Computed values

According to transition-state theory on r²SCAN+rVV10, tetraisopropoxohafnium adsorbed on a full inhibitor layer of butanethiol (bound by BuSH → C4H9S* + ½ H2; 6.1 per nm²) on W(110) (clean surface) (A = 1.48 nm², P = 10 Pa) (remark: not checked against measurements; with estimated vibrations) has a log₁₀ of the equilibrium fractional surface coverage of the undissociated molecule at 250 °C, reactions excluded of -10.0.

According to r²SCAN+rVV10, the reaction N-H* + Ru(dmbd)(CO)3 → N-Ru(CO)3(dmbd·H)* (Ru(dmbd)(CO)3 = tricarbonyl(2,3-dimethylbutadiene)ruthenium) on amorphous Si3N4 with F and NH surface densities of 4.3 and 4.3 nm⁻², respectively (surface cell area 1.16 nm²) (remark: its edge-sharing tetrahedra may be unusually reactive; one patch of a glass that a learned potential made; the slab has a lower form) has a length of the new H-C bond in the product of 1.08 angstrom and a length of the new Ru-N bond in the product of 2.16 angstrom.

According to transition-state theory on r²SCAN+rVV10, the reaction [C4H9S]* + Si(NCO)4 → NCO* + [C4H9S]Si(NCO)3 at a full inhibitor layer of butanethiol (bound by BuSH → C4H9S* + ½ H2; 6.1 per nm²), less one molecule per cell, on Cu(111) (clean surface) (A = 1.48 nm², P = 10 Pa) (remark: not checked against measurements; with estimated vibrations) has a log10 of the desorption rate constant of the gaseous product in s⁻¹ at 250 °C of 12.3 and a base-10 logarithm of the reactive sticking coefficient, 250 °C of -19.4.

At the optB88-vdW//r²SCAN+rVV10 level, the reaction Mo(CO)6 → Mo(CO)5* + CO* at a full inhibitor layer of butanethiol (bound by BuSH → C4H9S* + ½ H2; 5.9 per nm²) on bare Mo(110) (1.54 nm² cell) (remark: not checked against measurements; a higher saddle may lie on the way; the inhibitors move aside, over an unknown barrier; the top is only an upper limit; the top may be a constrained point on the way into the layer) shows an ETS − E(separated reactants) of 1.97 eV and a transition-state destabilization by the inhibitor (positive if raised), inhibited minus uninhibited surface at their respective best sites of 6.28 eV.